CsNaAsH in No. 156; r²SCAN+rVV10; average volume per atom 28 Å³ per atom